First-principles data

Crystal, Space group, Case, Method, Remark, Result
*MoO2(NH3)Cl → *MoO2(HCl)(NH2) on β-Mo2N(001) (Mo/N termination), -, -, harmonic transition-state theory on rev-vdW-DF2, "this method missed its lab check on barriers; only an estimate, as no saddle converged", log10 of the forward rate constant in s⁻¹ (200 °C) -2.4; log10 of the forward rate constant in s⁻¹ (300 °C) 0.4; log10 of the forward rate constant in s⁻¹ (400 °C) 2.4
a parallel bilayer of GaSe in AbbA BccB stacking, -, "sites lettered from the bottom, anions in capitals, in an applied vertical field D/ε0, positive upward, atoms held fixed, steps are vacuum above minus below, without the applied field's own drop", rev-vdW-DF2, not checked against measurements, electrostatic potential step at 2 V/nm 2723.4 mV
beta-silicon nitride, -, "Sb_N, charge -3, spin 1/2, on the N site with 3 Si at a mean 1.74 Å, about C1 symmetry, nucleus: Sb with 3 Si at 2.39 to 2.69 Å, part of the defect and with the most spin", DD-PBE0 on HSE06 geometries, this charge is never the stable one; the isotropic part lacks core polarization, isotropic ¹²¹Sb hyperfine coupling a -144 MHz; axial ¹²¹Sb hyperfine coupling b (A∥ = a + 2b) 272 MHz
tantalum, Im-3m, "substrate-free layer, 0.47 nm thick, parallel to the (110) plane, 2-layer slab at 300 K, current in the [001] direction", RPBE on rescaled r2SCAN geometries, not checked against measurements, ballistic conductance per width (Fermi level shifted by -0.2 eV) 13.0 G₀/nm; ballistic conductance per width (Fermi level shifted by -0.1 eV) 13.8 G₀/nm; ballistic conductance per width (Fermi level shifted by +0.1 eV) 12.5 G₀/nm; ballistic conductance per width (Fermi level shifted by +0.2 eV) 11.0 G₀/nm